Within r²SCAN+SOC, Ti4CN in No. 119 is found to have a D(E) averaged from about 0.2 eV below to about 0.2 eV above EF of 0.478 states/eV per atom.

WAl2Cu in No. 123 (using the WPt2Cu cell parameters) was studied in PBEsol, where its D(E) averaged from about 0.2 eV below to about 0.2 eV above EF equals 0.532 states/eV per atom.

Within LDA, TaNb5 in No. 65 (using the TaMo5 cell parameters) is found to have a D(E) averaged from about 0.2 eV below to about 0.2 eV above EF of 1.287 states/eV per atom.

Within HSE06, Sc2HfCu2 in No. 164 is found to have a D(E) averaged from about 0.2 eV below to about 0.2 eV above EF of 0.438 states/eV per atom.

Within r2SCAN, AlWO4 in No. 65 is found to have a D(E) averaged from about 0.2 eV below to about 0.2 eV above EF of 0.155 states/eV per atom.

Within r²SCAN+SOC, AlMo4 in No. 87 is found to have a D(E) averaged from about 0.2 eV below to about 0.2 eV above EF of 0.534 states/eV per atom.

Sn3TeS3Se2 in P3m1 was studied in LDA, where its D(E) averaged from about 0.2 eV below to about 0.2 eV above EF equals 0.158 states/eV per atom.

VRuIrGa in No. 216 (1.5 GPa) was studied in r²SCAN+rVV10, where its D(E) averaged from about 0.2 eV below to about 0.2 eV above EF equals 0.673 states/eV per atom, its ⟨vF⟩ equals 1.792 10⁵ m/s, its spin polarization near the Fermi level equals 97.08 % and its highest spin magnetic moment among all atomic sites equals 1.067 μB.

ordered AlP0.5As0.5 in No. 166 was studied in LDA, where its D(E) averaged from about 0.2 eV below to about 0.2 eV above EF equals 0.315 states/eV per atom.

FeSb2 in No. 140 was studied in LDA (VWN), where its D(E) averaged from about 0.2 eV below to about 0.2 eV above EF equals 0.963 states/eV per atom, its spin polarization near the Fermi level equals -46.32 % and its highest spin magnetic moment among all atomic sites equals 2.290 μB.

Within r2SCAN, ordered Hf0.5Ti0.5N in No. 51 (using the HfMoN2 cell parameters) is found to have a D(E) averaged from about 0.2 eV below to about 0.2 eV above EF of 0.423 states/eV per atom.

HfZrTa2N4 in Pmm2 was studied in AM05, where its D(E) averaged from about 0.2 eV below to about 0.2 eV above EF equals 0.299 states/eV per atom.

Within PBEsol, Sc4AlGaN2 in No. 187 (using the Sc4InGaN2 cell parameters) is found to have a D(E) averaged from about 0.2 eV below to about 0.2 eV above EF of 0.562 states/eV per atom.

ZrNbCGa in No. 164 was studied in PBEsol, where its D(E) averaged from about 0.2 eV below to about 0.2 eV above EF equals 0.291 states/eV per atom, its modulus of rigidity (Hill average) equals 108.8 GPa, its VRH Young's modulus equals 266.5 GPa, its elastic constant C11 equals 312.1 GPa, its elastic constant C12 equals 87.26 GPa and its elastic constant C13 equals 98.24 GPa.

NbNi5 in No. 216 (4 GPa) was studied in PBEsol, where its D(E) averaged from about 0.2 eV below to about 0.2 eV above EF equals 0.752 states/eV per atom.

Nb6TiPt in Pm-3 was studied in SG4 (remark: doubtful: the average over energy may be far from the value at the Fermi level itself, and can even change the other way), where its D(E) averaged from about 0.2 eV below to about 0.2 eV above EF equals 1.368 states/eV per atom.